Crystal & System & Theory & Remark & Surface energy [J/m²] \\
\hline
spinel Ge$_{3}$N$_{4}$ & (311) slab & r²SCAN & may be polar & 2.21 \\